{"formula": "Langmuir–Hinshelwood step Al(CH3)2* + MoO2Br2* → Al(CH3)2Br* + MoO2Br* on Mo(111)", "xc": "optB88-vdW//rev-vdW-DF2", "remark": "this method puts whole depositions too far uphill", "reaction energy at infinite separation of the adsorbed species [eV]": -0.39}
{"formula": "reaction N2H4* → 2 NH2* on Ru(0001) precovered with 1.9 (EtCp) per nm²", "case": "periodic surface cell of 1.59 square nanometres", "xc": "RPBE//rev-vdW-DF2", "remark": "not checked against measurements", "reaction energy at infinite separation of the adsorbed species [eV]": -1.94}
{"formula": "bare Co(0001)", "case": "reaction [C6H5N]H* + MoO2Cl2 → [C6H5N]MoOCl2(OH)* at a full inhibitor layer of aniline (bound by aniline → C6H6N* + ½ H2; 2.0 per nm²), less one molecule per cell,, 1.47 nm² cell", "xc": "rev-vdW-DF2//r2SCAN+rVV10", "remark": "not checked against measurements; other bonds change too", "final-state energy with products adsorbed, relative to reactants at infinite separation [eV]": -2.93}
{"formula": "reaction Mo((CH3)3CNH)((CH3)3CN)(NH2)* → Mo((CH3)3CN)(NH2)* + (CH3)3CNH* on Mo/N-terminated β-Mo2N(001)", "xc": "optB88-vdW//rev-vdW-DF2", "remark": "this method puts whole depositions too far uphill; the program warned about an electronic state", "reaction energy at infinite separation of the adsorbed species [eV]": -0.07}
{"formula": "clean (110) facet of W", "case": "reaction Si2Cl6 → Si(SiCl3)Cl2* + Cl* at a full inhibitor layer of (dimethylamino)trimethylsilane (bound by SiMe3(NMe2) → SiC5H14N* + ½ H2; 2.0 per nm²), 1.48 nm² periodic slab model", "xc": "r2SCAN+rVV10", "remark": "not checked against measurements; other bonds change too; the inhibitors move aside, over an unknown barrier", "final-state energy with products adsorbed, relative to reactants at infinite separation [eV]": -3.85}
{"formula": "the reaction cyclo[C(CH2CH3)CH2CH2CHCH]* → EtCpH* + H* on Rh(211)", "case": "EtCpH: 1-ethylcyclopentadiene", "xc": "rev-vdW-DF2", "remark": "not checked against measurements", "reaction energy at infinite separation of the adsorbed species [eV]": -0.49}
{"formula": "pristine TiN(100)", "case": "reaction Ru(dmbd)(CO)3 → RuC9H10O3* (in which its C bonds to the surface's N; Ru(dmbd)(CO)3 = tricarbonyl(2,3-dimethylbutadiene)ruthenium), 1.16 nm² periodic slab model", "xc": "RPBE//r2SCAN+rVV10", "remark": "not checked against measurements", "final-state energy with products adsorbed, relative to reactants at infinite separation [eV]": 0.97}
{"formula": "amorphous SiO2 with 4.1 OH/nm²", "case": "reaction O-H* + O-Zr(NMe2)3* → (O)2Zr(NMe2)2* + HNMe2 (later ligand exchange; following O-H* + Zr(NMe2)4 → O-Zr(NMe2)3* + HNMe2; the grafted Zr is bonded to one O of the surface), 1.45 nm² simulation cell", "xc": "rev-vdW-DF2//r2SCAN+rVV10", "remark": "not checked against measurements; may be largely strain; one patch of a glass that a learned potential made; other bonds change too", "ΔE_rxn (separated products) [eV]": -0.93, "ΔE(ads. products), pre-desorption reaction energy [eV]": -1.66, "energy cost of desorbing the gaseous product from the surface [eV]": 0.73}
{"formula": "the reaction AlClI2* → AlI2* + Cl* on Al-terminated θ-CuAl2(001)", "xc": "r2SCAN+rVV10//rev-vdW-DF2", "remark": "this method puts whole depositions too far uphill", "reaction energy at infinite separation of the adsorbed species [eV]": 0.00}
{"formula": "bond cleavage in SiH3SiH* yielding SiH3* and SiH* on a hexagonal MoSi2(10-11) surface terminated by Si atoms", "xc": "RPBE//rev-vdW-DF2", "remark": "not checked against measurements; the surface itself rearranges", "reaction energy at infinite separation of the adsorbed species [eV]": -0.54}
{"formula": "cleavage of oxygen from surface-bound OSiO, with SiO and O both staying adsorbed, on NbSi2(10-12) terminated by silicon", "xc": "rev-vdW-DF2", "remark": "not checked against measurements; the surface itself rearranges", "reaction energy at infinite separation of the adsorbed species [eV]": -0.13}
{"formula": "otherwise hydrogen-covered silicon (001)-(2×1) surface", "case": "reaction GeH3* → GeH* + H2(g) (elimination from an adsorbed fragment; the group's H leaves with one of its own H atoms) at the two atoms of one dimer (Si-GeH3 and Si-H), 2.36 nm² simulation cell", "xc": "r2SCAN+rVV10", "remark": "not checked against measurements; the surface rearranged as it relaxed", "ΔE_rxn (separated products) [eV]": 1.48, "ΔE(ads. products), pre-desorption reaction energy [eV]": 1.41, "energy cost of desorbing the gaseous product from the surface [eV]": 0.07}
{"formula": "IrCl3(ad) + SiCl3(ad) → IrCl2(ad) + SiCl4(ad) on IrSi(011) (Si termination, b < a < c)", "xc": "optB88-vdW//rev-vdW-DF2", "remark": "this method puts whole depositions too far uphill; a bond is so stretched that an adsorbate may be little more than its pieces", "reaction energy at infinite separation of the adsorbed species [eV]": 0.69}
{"formula": "hydroxyl-terminated α-Al2O3(0001), 15.3 bridging OH per nm²", "case": "reaction O-H* + HfI4 → O-HfI3* + HI (first ligand exchange), 1.37 nm² simulation cell", "xc": "rev-vdW-DF2//r2SCAN+rVV10", "remark": "not checked against measurements", "energy of reaction between isolated reactants and isolated products [eV]": -1.35, "reaction energy at the most stable site found, from separated reactants to separated products [eV]": -1.87, "reaction energy from separated reactants to adsorbed products, before desorption [eV]": -1.74, "energy cost of desorbing the gaseous product from the surface [eV]": 0.40}
{"formula": "reaction NiCp(NO)* → Ni(cyclo[CCHCHCHCH])(NO)* + H* on Ni/Si-terminated NiSi(111)", "xc": "rev-vdW-DF2", "remark": "this method puts whole depositions too far uphill", "reaction energy at infinite separation of the adsorbed species [eV]": -0.09}
{"formula": "decomposition SiH2CH2CHCH2* → SiHCH2CHCH2* + H* over MnP-structured RhSi (011), Si termination, axes b < a < c", "xc": "r2SCAN+rVV10//rev-vdW-DF2", "remark": "not checked against measurements", "reaction energy at infinite separation of the adsorbed species [eV]": -0.20}